DFT-HSE06 predicts that CuPtO2 in Pmna has a theoretical bandgap of 2.51 eV.
DFT-HSE06 gives Pb₄MgTeSe₄ in I4/m a theoretical bandgap of 1.27 eV.
DFT-HSE06 predicts that ScAsTe₃ in C2/m has a theoretical bandgap of 0.49 eV.
DFT-HSE06 gives Ge4SiO4TeSe5 in C2 a theoretical bandgap of 2.82 eV.
DFT-HSE06 predicts that Gd₂Au₄O₉ in P4₂/mnm has a theoretical bandgap of 2.38 eV.
DD-r2SCANH with spin-orbit coupling predicts that MgIn2SnP4 in I-42m has a theoretical bandgap of 1.99 eV.
DFT-HSE06 gives NaBO₂ in I4̄2d a theoretical bandgap of 8.15 eV.
DD-r2SCANH with spin-orbit coupling predicts that BeWSiO₆ in P312 has a theoretical bandgap of 3.86 eV.
r2SCAN+rVV10 gives Cu₂Se₃ in Fdd2 a theoretical bandgap of 0.00 eV.
DD-r2SCANH predicts that LiCaMgAlS4 in Pc has a theoretical bandgap of 5.88 eV.
DFT-r2SCAN predicts that Mn₃Al₆C₂ in I4/mmm has a theoretical bandgap of 0.00 eV.
DFT-r2SCAN gives Ca₈Mg₂NiPt in P4̄m2 a theoretical bandgap of 0.00 eV.